First-principles data

Formula  Space group  Theory  Remark  net spin moment [Bohr magnetons per atom]
Sc3Hf4Co4Cu3Sn3Sb4  Imm2  r2SCAN  -  0.00
Al₅Ag₇La  Imm2, #44  r2SCAN  -  0.00
Sr₁₁TlTe₁₂O₄₈  P2, #3  r2SCAN  -  0.00
ordered MgHf₀.₅Zr₀.₅N₂  R3̄m, #166  r2SCAN  -  0.00
Hf₂TlAsSe₂  P3̄m1, #164  r2SCAN+rVV10  -  0.00
ZrMg₂₂Y₆  R3m, #160  r2SCAN  the magnetic order is undecided  0.07
Hf2Pt2In  P42/mnm  r2SCAN  -  0.00
AlBe₈Cu₂Co  R3m, #160  r2SCAN  -  0.00
CsSeS₃  C2, #5  r2SCAN+rVV10  -  0.00
SnAuPt₄PdNi₃₄Ge₃₈B  Cm, #8  r2SCAN  -  0.00
Mg₂Te₃O₈  C2/c, #15  r2SCAN  -  0.00
HgAl2F6  Fd-3m  r2SCAN+rVV10  -  0.00
GaRu₃Sc₄  Im3̄m, #229  r2SCAN  -  0.00
Li2HgCl4  Fd-3m  r2SCAN  -  0.00
Sn₂KCsO₃  R3̄m, #166  r2SCAN+rVV10  -  0.00
Zr8O7NS8  P-4m2  r2SCAN  -  0.00
Ni₄CaB  P6/mmm, #191  r2SCAN  -  0.00
Mn₆MgSi₆  P6/mmm, #191  r2SCAN  -  0.00
BiSn₂Zr₂Y₃  Cmcm, #63  r2SCAN  the magnetic order is undecided  0.03
V₃Sr₅O₁₃  P6̄, #174  r2SCAN+rVV10  -  0.00
LaTiNbO6  Pna21  r2SCANh  -  0.00
Cu2O  Pn-3m  r2SCAN  -  0.00
B2 HfRu  Pm-3m  r2SCAN  -  0.00
Ni₁₂Zn₇GdO₃₁F  Cm, #8  r2SCAN+U  the magnetic order is undecided  0.17